DFT results

crystal, case, theory, remark, Fermi contact term for ¹¹⁵In [MHz], ¹¹⁵In HFCC (smallest-magnitude principal component) [MHz], second-strongest principal hyperfine coupling to the indium-115 nucleus [MHz], largest-magnitude principal value of the ¹¹⁵In hyperfine tensor [MHz]
amorphous InGaZnO4 of low density (5.53 g/cm³), "In atom (neighbours O at 2.05, 2.06, 2.11, 2.18 and 2.49 Å; nearest metal Ga at 3.01 Å; 4.38 Å from the defect) at an O vacancy (charge +1; the missing O was bonded to 2 In and 1 Ga; nearest metals In at 2.0 Å, In at 2.2 Å, Ga at 2.8 Å, Zn at 3.8 Å and Zn at 4.0 Å)", LAK on r²SCAN geometries, not checked against measurements; a learned potential made the glass; the isotropic part lacks core polarization; this form is never the stable one in HSE06, 72.4, 70.6, 71.9, 74.8